First-principles data

Ge3Se2S (Amm2) was studied in HSE, where its calculated band gap equals 0.0 eV.
MgZn4O5 (Immm) was studied in MACE-MPA-0+D3(BJ) (machine-learned potential), where its formation energy equals -1.8 eV/atom.
Within HISS+SOC, Hf6Sb2As (P-62m) is found to have a density of states within about 0.2 eV of the Fermi level of 0.588 states/eV per atom.
Ca3PdGa3Ge2 (P-62m) (+1% biaxial strain in the (0001) plane) was studied in r²SCAN, where its density of states within about 0.2 eV of the Fermi level equals 0.300 states/eV per atom, its energy relative to the unstrained cell equals 1.279 meV/atom and its mean in-plane stress, positive in tension equals 1.184 GPa.
Within GGA-PBEsol, MoCu2 (I4/mmm) is found to have a formation energy of 0.2 eV/atom.
Within r²SCAN, V10NbW (C2/m) (Immm order) is found to have a volume of 14 Å³/atom.
WMn4Al (F-43m) was studied in HSE, where its density of states within about 0.2 eV of the Fermi level equals 0.425 states/eV per atom and its spin polarisation near the Fermi level equals -58.83 %.
Within r²SCAN, niobium monosulfide (NbS) (P-6m2) (+1% biaxial strain in the (10-10) plane) is found to have a lattice constant c of 3.346 Å, a density of 6.557 g/cm³, a mean distance to the nearest neighbour of 2.532 Å, a shortest distance from Nb to its first shell of neighbours of 2.532 Å, a longest distance from Nb to its first shell of neighbours of 2.541 Å and a strain normal to the (10-10) plane of -0.755 %. In the lab, unstrained NbS (WC type, P-6m2) shows a = 3.32, c = 3.23 Å (S-poor, in equilibrium with Nb, X-ray powder diffraction).
Mg2CdZnTe4 (C2) was studied in r²SCAN, where its formation energy equals -0.8 eV/atom.
C6H4ClNO (P21) (-1% biaxial strain in the (100) plane) was studied in r2SCAN+D3(BJ), where its longest distance from N to its first shell of neighbours equals 1.220 Å and its strain normal to the (100) plane equals 0.844 %.
Pt2Al3 (P-3m1) (-1% uniaxial strain along [11-20]) was studied in PET-MAD-S 1.6 (machine-learned potential), where its volume equals 16 Å³/atom.
Within SevenNet-l3i5 (machine-learned potential), HfSi3C2Ge2 (P-4m2) is found to have a formation energy of 0.0 eV/atom.
Within r2SCAN+rVV10, Mn5CoNi (R3m) (+2% biaxial strain in the (0001) plane) is found to have a volume of 11 Å³/atom.
Within HSE06+D3, C7H4Br2O (P21/m) is found to have a calculated smallest direct gap of 3.105 eV.
Hf3TiS6Se2 (C2/m) was studied in rev-vdW-DF2, where its volume equals 22 Å³/atom.
YGe3 (Cmcm) was studied in r²SCAN, where its lattice constant a equals 4.016 Å, its lattice constant b equals 21.09 Å, its lattice constant c equals 3.904 Å, its density equals 6.165 g/cm³, its mean distance to the nearest neighbour equals 2.606 Å and its shortest distance from Y to its first shell of neighbours equals 2.965 Å.
Within GGA-PBEsol, AlCu5 (P2/m) is found to have a density of states within about 0.2 eV of the Fermi level of 0.292 states/eV per atom, a shear modulus (Hill average) of 49.40 GPa, a Young's modulus (Hill average) of 133.9 GPa, a Poisson's ratio (Hill average) of 0.356, a longitudinal speed of sound in a polycrystal of 5.229 km/s and a transverse speed of sound in a polycrystal of 2.474 km/s.
SnGeSi6 (P1) was studied in r²SCAN, where its calculated band gap equals 0.7 eV.
C5H10N2O5 (C2/c) (at 1 GPa) was studied in HSE06+D3(BJ) (remark: doubtful), where its hole mass (harmonic mean over directions) equals 8.236 m_e.
Within r²SCAN, Au3InBi (P3m1) (+3% biaxial strain in the (0001) plane) (remark: doubtful) is found to have an energy relative to the unstrained cell of 12.04 meV/atom.
Cs2InBiBr6 (Fm-3m) (+2% biaxial strain in the (001) plane, other dimensions held) was studied in HSE, where its calculated band gap equals 1.6 eV.
MgAg2SiTe4 (I-42m) (-1.5% uniaxial strain along [110], other dimensions held) was studied in HSE, where its calculated smallest direct gap equals 1.425 eV, its hole mass (harmonic mean over directions) equals 0.318 m_e, its energy relative to the unstrained cell equals 1.196 meV/atom and its uniaxial stress, positive in tension equals -1.030 GPa.
Within GGA-PBEsol, Zr4Rh4SbAs3 (P-43m) (-2.25% uniaxial strain along [001], other dimensions held) is found to have a hole mass (harmonic mean over directions) of 0.383 m_e, an energy relative to the unstrained cell of 7.493 meV/atom and a uniaxial stress, positive in tension of -5.643 GPa.
Within PET-MAD-S 1.6 (machine-learned potential), La4Pd3Rh (P-1) (P1 order with 25% unlike pairs) is found to have a formation energy of -0.9 eV/atom.
Within AM05, NbAg (P4/mmm) is found to have a density of states within about 0.2 eV of the Fermi level of 0.899 states/eV per atom and a mean Fermi velocity of 5.521 10⁵ m/s.
Within HSE06+BSE, aluminum tetraoxycarbide (Al4CO4) (Cmc21) is found to have a median energy of the optical transitions of 8.539 eV.
Within HSE, BaSrAgAs (F-43m) (remark: doubtful) is found to have a calculated smallest direct gap of 0.927 eV.
Within r2SCAN+rVV10, strontium zirconium oxide (SrZrO3) (R-3) is found to have a calculated smallest direct gap of 5.295 eV.
FePt2Ni (I4/mmm) was studied in TM, where its net magnetic moment equals 1.1 μB/atom.
ZnPtO3 (Cmmm) was studied in HSE, where its calculated band gap equals 1.8 eV.
VTiTaO6 (P42nm) was studied in r²SCAN, where its formation energy equals -3.1 eV/atom.
Sc8SnSi3N2 (Amm2) was studied in GGA-PBEsol, where its formation energy equals -1.1 eV/atom.